With DFT-LDA, we obtain for ZrO<sub>2</sub> in the polar orthorhombic Pca2_1 phase (coherent (nucleation-free) switching through Pbcm, oxygen shifting across the cation planes, (001) film, +2% biaxial strain) (remark: the same calculation in r2SCAN+rVV10 missed its lab check; real films switch at far lower fields) a homogeneous-switching coercive field from the path's steepest slope, forward of 13.5 MV/cm and an intrinsic coercive field from the maximum slope of the switching path, backward of 13.5 MV/cm.

With HSE06 ΔSCF on r²SCAN geometries, we obtain for the (C<sub>i</sub> + H<sub>i</sub>) complex in cubic diamond (carbon) (charge -1, atom: C with 3 C at 1.31 to 1.41 Å, bonded to the defect's own C) (remark: such values missed their lab check) a C 1s BE shift vs. pristine crystal of -6.44 eV.

Calculations on W at a symmetric tilt GB (Σ11, GB plane (332), rotation axis [1-10]) in Mo (bcc) (on Mo sites, solute coverage 1.07 atoms/nm²) with r²SCAN + Landauer transport (remark: this method missed its lab check on pure metals' clean boundaries; the solute hardly binds there; the solute's site lies off the boundary plane; may not be converged) yield a change in specific resistance relative to the clean grain boundary of 0.007 fΩ m², an AR of 0.921 fΩ m², an average probability of electron reflection of 52.6 % and a G/A (Landauer) of 0.5706 ×10¹⁵ S/m².

With r2SCAN meta-GGA, we obtain for the V_Al–F complex in titanium trialuminide [#139] (lowest-energy Al site, F coordinated by 2 Ti and 2 Al) (remark: rough, from a coarse k-mesh) a relaxation volume of -1.1 Å³.

Calculations on CH3CHC adsorbed on Al-terminated θ-CuAl2(001) with optB88-vdW//rev-vdW-DF2 (remark: the same calculation in rev-vdW-DF2 missed its lab check) yield a formation energy relative to CH<sub>4</sub>(g) and H<sub>2</sub>(g) of 2.64 eV.

With ωB97X-D3(BJ), we obtain for gaseous Cu(allyl)⁺ (doublet, cation of: (allyl)copper) a Cu partial atomic charge (Hirshfeld) of 0.70 e, a net charge on the allyl group from Hirshfeld population analysis of 0.29 e, a Cu Hirshfeld spin population of 0.15 and a Hirshfeld spin population on the allyl ligand of 0.85.

Calculations on Hf<sub>0.5</sub>Zr<sub>0.5</sub>O<sub>2</sub> in the tetragonal P42/nmc structure with Y replacing 12.5% of the cations, charge-balanced by vacancies on 3.12% of the O sites (in-plane cell vectors of the polar phase's (001) plane scaled by +2% biaxial strain, own orientation of lowest energy, one special quasi-random Hf<sub>14</sub>Zr<sub>14</sub>Y<sub>4</sub>O<sub>62</sub> cell) with DFT-LDA (remark: not checked against measurements; the tetragonal cell is distorted, and is tetragonal only on average) yield a shortest edge length of the pseudo-cubic unit cell of 5.011 Å, an intermediate pseudocubic lattice parameter of 5.137 Å and a longest pseudocubic lattice parameter of 5.299 Å.

With RPBE + dilute-defect thermodynamics with r²SCAN vibrations, we obtain for Si<sub>i</sub> in pentamolybdenum trisilicide [#140] (two Si atoms sharing one Si site, pair axis roughly ∥ ⟨001⟩) (remark: not checked against measurements) a log10 of the equilibrium defect concentration per lattice site at 400 °C in the stoichiometric crystal of -31.1, a log10 of the equilibrium defect concentration per lattice site at 400 °C with 0.2 at.% excess Mo of -34.4 and a log10 of the equilibrium defect concentration per lattice site at 400 °C with 0.2 at.% excess Si of -27.1.

Calculations on an O atom (of a hydroxyl; neighbours In at 2.25 Å (which has 6 O), In at 2.33 Å (5 O), In at 2.42 Å (6 O); H at 0.988 Å; 0.99 Å from the defect) at interstitial H (charge -1; as a hydroxyl; nearest metals Zn at 2.6 Å, In at 2.8 Å, In at 2.9 Å, In at 3.1 Å and In at 3.1 Å) in amorphous phase of In-Ga-Zn-O with 5:1:3 cation stoichiometry with r2SCAN meta-GGA (remark: not checked against measurements; a learned potential made the glass; metals trap two of the electrons, and in HSE06 such forms are almost never as stable as charge +1; includes a lasting rearrangement of the glass; without the cell's charged background, about 0.2 eV higher per unit of positive charge; with the core hole its sign may differ) yield an initial-state O 1s core-level shift (CLS) from the mean O binding energy in the defect-free film of -0.02 eV and an initial-state O 1s core-level binding energy shift relative to the same atom in the defect-free structure of -0.15 eV.

Calculations on a free-standing [100] nanowire (d = 0.59 nm) of titanium mononitride [#225] (12 atoms/cell, cell formula Ti<sub>6</sub>N<sub>6</sub>, 300 K, I ∥ wire axis) with PBEsol on rescaled r²SCAN geometries (remark: not checked against measurements) yield a ballistic conductance of 4.98 G₀, a Sharvin conductance per unit cross section G<sub>Sh</sub>/A of 1.46 ×10¹⁵ S/m², a ballistic conductance per unit area relative to bulk of 1.28 and a σ/σ<sub>bulk</sub> in the constant relaxation time approximation with τ = τ<sub>bulk</sub> of 0.990.

Calculations on the reaction GeOCl<sub>2</sub>(g) → GeCl<sub>2</sub>(g) + O(g) with r²SCAN-D4//ωB97X-D3(BJ) (remark: not checked against measurements) yield a bond dissociation energy at 0 K of 3.44 eV.

With r2SCAN meta-GGA, we obtain for Si at an Ta site in a-Ta<sub>50</sub>Si<sub>20</sub>N<sub>30</sub> (avg. over sites) (remark: not checked against measurements; a learned potential made the glass; some hops differ from the host atom's; some hops end in hardly any well; only 2 sites gave a value; sites were chosen for an easy hop of the host's atom) an activation energy of the vacancy hop relative to that of Ta itself (difference in barriers minus vacancy binding) of -1.33 eV.

With r²SCAN+rVV10, we obtain for free-standing monolayer h-BN with a four-atom hole (one N and its three neighbours) whose 6 rim atoms each carry one H, plus one adsorbed Ta atom (at the saddle point for penetration through the sheet) a perpendicular distance from the mid-plane of the sheet of 0.00 Å, a QTAIM charge of Ta of 0.49 e, a m<sub>Hirshfeld</sub>(Ta) of 2.36 μ_B, a total spin magnetic moment of 3 μ_B, a nearest-neighbour Ta–N distance of 2.11 Å and an E<sub>def</sub> of the sheet of 2.00 eV.

Calculations on O interstitial in amorphous In-Ga-O (In:Ga = 1:1) (at a site where it rests at charge 0 as a peroxide ion, with O bonded to Ga at 1.97 Å, In at 2.23 Å, In at 2.53 Å, and O bonded to Ga at 1.85 Å, In at 2.34 Å) with HSE06 hybrid DFT (remark: a learned potential made the glass; not checked against measurements, and a related check on crystals missed; a single hole may be bound too weakly; one site in one model) yield an E<sub>c</sub> − ε(0/-) of 0.45 eV, an E<sub>c</sub> − ε(-/2-) of 1.74 eV, an ε(0/-) − E<sub>v</sub> of 2.13 eV and an ε(-/2-) − E<sub>v</sub> of 0.84 eV.

With RPBE-D3//r²SCAN+rVV10, we obtain for NbCl<sub>5</sub> on β-Si<sub>3</sub>N<sub>4</sub>(0001) with surface coverages of 6.0 NH<sub>2</sub>/nm² and 6.0 NH/nm² (coverage 0.67 × 10¹⁴ cm⁻², molecular state) (remark: not checked against measurements) an E<sub>ads</sub> (negative for stable adsorption) of -1.32 eV.

Calculations on tetragonal ZrO<sub>2</sub>:In,Ta (P42/nmc, 6.25% In and 6.25% Ta relative to all cations) (stress-free, Zr<sub>28</sub>In<sub>2</sub>Ta<sub>2</sub>O<sub>64</sub> SQS supercell, one configuration) with HSE06 on r²SCAN+rVV10 geometries (remark: the same calculation in r2SCAN+rVV10 missed its lab check) yield a total energy relative to the ferroelectric orthorhombic phase (Pca21) of 34.7 meV per formula unit.

With r2SCAN meta-GGA, we obtain for an O atom (bonded to 1 In and 2 Ga; 3.84 Å from the defect) at interstitial H (charge -1; as a hydroxyl; nearest metals Zn at 2.4 Å, Zn at 2.5 Å, Ga at 2.5 Å, Ga at 2.5 Å and In at 2.8 Å) in glassy InGaZnO<sub>4</sub> (remark: not checked against measurements; a learned potential made the glass; metals trap two of the electrons, and in HSE06 such forms are almost never as stable as charge +1; without the cell's charged background, about 0.2 eV higher per unit of positive charge; with the core hole its sign may differ) an initial-state O 1s core-level shift (CLS) from the mean O binding energy in the defect-free film of -0.25 eV and an initial-state O 1s core-level binding energy shift relative to the same atom in the defect-free structure of -0.17 eV.

Calculations on dissociative electron attachment to gas-phase CoCl<sub>2</sub>(NH<sub>3</sub>) yielding CoCl(NH<sub>3</sub>)⁻ + Cl with PBE0-D3(BJ)//ωB97X-D3(BJ) (remark: not checked against measurements; a ground state's spin is unsure) yield a thermochemical threshold E<sub>th</sub>(0 K) of 3.28 eV.

With RPBE//rev-vdW-DF2, we obtain for the surface dissociation step SiClI<sub>3</sub>* + * → SiClI<sub>2</sub>* + I* on Co/Si-terminated CoSi(100) a transition-state energy referenced to the vapour-phase reactant of -1.21 eV.

Calculations on substitutional Ti on the Rh site at the 1/2⟨110⟩ 60° dislocation in rhodium metal [#225] (b = 1/2⟨110⟩, ξ ∥ ⟨110⟩, (111) glide plane, defect repeated periodically every 8.0 Å along the line) with r²SCAN on PBEsol geometries (remark: this method missed its lab check in other metals) yield a defect–dislocation binding energy, positive for attraction of 0.29 eV.

Calculations on the reaction NH2(g) + H* → NH3(g) (abstraction by a radical) at a surface Si atom at a step's edge on hydrogen-terminated 4H-SiC (000-1) with bilayer-height steps (surface cell area 2.62 nm²) with ωB97M-V//r²SCAN+rVV10 (remark: not checked against measurements) yield an E<sub>ads</sub> of the unreacted molecule (negative = bound) of -0.19 eV, an energy change on going from the separated reactants to the separated products of -0.82 eV, a pre-desorption reaction energy, from separated reactants to adsorbed products of -1.05 eV and a desorption energy of the volatile product of 0.24 eV.

With HSE06 + transition-state theory with r²SCAN prefactors, we obtain for H interstitial in amorphous In-Ga-O (In:Ga = 1:5) (structure 2, 180 atoms per cell) (remark: a learned potential made the glass; the activation energy is too high, to judge by measurements) a log10 of the defect diffusion coefficient in cm²/s at 100 °C, with the Fermi level at the CBM and trapping at charge -1 of -19.3, a log10 of the defect diffusion coefficient in cm²/s at 200 °C, with the Fermi level at the CBM and trapping at charge -1 of -15.7, a log10 of the defect diffusion coefficient in cm²/s at 300 °C, with the Fermi level at the CBM and trapping at charge -1 of -13.4 and a log10 of the defect diffusion coefficient in cm²/s at 400 °C, with the Fermi level at the CBM and trapping at charge -1 of -11.8.

With HSE06 hybrid DFT, we obtain for 12.5 cat% Y-doped t-ZrO<sub>2</sub> (P42/nmc) with charge-compensating vacancies on 3.12% of the oxygen sites and dopants filling, one after another, neighboring cation layers normal to the polar-phase b axis (no applied stress or strain, modeled with a Zr<sub>28</sub>Y<sub>4</sub>O<sub>62</sub> cell) (remark: the tetragonal cell is distorted, and is tetragonal only on average) a mean optical dielectric constant of 4.56.

Calculations on gaseous ReI4 (name: rhenium tetraiodide) with CCSD(T)//ωB97X-D3(BJ) (remark: not checked against measurements; probably a little low, as the bonds to iodine come out too short) yield an E(neutral) − E(anion) with both at the neutral equilibrium geometry of 2.79 eV and an anion VDE of 3.94 eV.